Computed values

When the (0001) facet of Ta₂SnC (space group P6₃/mmc) is calculated with r2SCAN, the surface formation energy is 1.49 J m⁻².
When the (11-23) surface of CaBi3O6 (space group R-3) is calculated with r2SCAN (remark: perhaps lowered by a distortion), the surface formation energy is 0.27 J m⁻².
When the (111) surface of CuTaO3 (space group C2/m) is calculated with r2SCAN (remark: perhaps lowered by a distortion), the surface formation energy is 0.75 J m⁻².
We ran r2SCAN on the (211) facet of Y₂AlGe₃ (space group Pnma) and found that its surface formation energy is 0.90 J m⁻².
We ran r2SCAN on the (011̄2) facet of Mg₃Fe₈Cd (space group R3m) and found that its surface formation energy is 1.68 J m⁻².
We ran r2SCAN on the (110) facet of CaGa₂S₄ (calcium thiogallate) (space group P2₁/c) and found that its surface formation energy is 0.55 J m⁻².
When the (101̄0) facet of ScSe (scandium monoselenide) (space group P6₃/mmc) is calculated with r2SCAN, the surface formation energy is 0.81 J m⁻².
When the (101) surface of AgCd2InSe4 (space group I-42m) is calculated with r2SCAN+rVV10, the surface formation energy is 0.51 J m⁻².
We ran r2SCAN on the (102) facet of Er₂PtAu (space group Pmc2₁) and found that its surface formation energy is 1.15 J m⁻².
When the (010) facet of BaMg₂O₃ (space group Immm) is calculated with r2SCAN, the surface formation energy is 1.02 J m⁻².
When the (100) surface of Li5AsS4Br2 (space group Amm2) is calculated with r2SCAN+rVV10, the surface formation energy is 0.33 J m⁻².
When the (111̄) facet of Ag₂In₂TeS₃ (space group C2) is calculated with r2SCAN+rVV10, the surface formation energy is 0.49 J m⁻².
When the (112) facet of Ba₂UN₃ (space group Cmme) is calculated with r2SCAN, the surface formation energy is 0.51 J m⁻².
We ran r2SCAN on the (401) facet of Rb₂Te₅ (space group C2/m) (remark: perhaps lowered by a distortion) and found that its surface formation energy is 0.20 J m⁻².
We ran r2SCAN on the (100) surface of PtInGe (space group F-43m) and found that its surface formation energy is 1.03 J m⁻².
We ran r2SCAN on the (110) facet of columbite calcium metaniobate and found that its surface formation energy is 1.01 J m⁻².
When the (201) facet of Tl₄As₂S₅ (space group Cm) is calculated with r2SCAN+rVV10 (remark: perhaps lowered by a distortion), the surface formation energy is 0.30 J m⁻².
When the (111̄) facet of Hg₂Zn₂TeS₃ (space group C2) is calculated with r2SCAN+rVV10, the surface formation energy is 0.42 J m⁻².
When the (110) facet of Ag₂HgGeTe₃S (space group Cm) is calculated with r2SCAN, the surface formation energy is 0.25 J m⁻².
We ran r2SCAN on the (013) facet of Sc₃As₂ (space group Pnma) and found that its surface formation energy is 0.99 J m⁻².
We ran r2SCAN on the (110) facet of Li₂CuSn (space group F4̄3m) and found that its surface formation energy is 0.85 J m⁻².
We ran r2SCAN+rVV10 on the (130) facet of Ba₂MgSi₂O₇ (barium magnesium disilicate) (space group C2/c) and found that its surface formation energy is 1.04 J m⁻².
We ran r2SCAN+rVV10 on the (301̄) facet of LaSc₃Te₆ (space group P2₁/m) and found that its surface formation energy is 0.51 J m⁻².
When the (011̄2) facet of NiPdF₆ (space group R3̄) is calculated with r2SCAN+U, the surface formation energy is 0.50 J m⁻².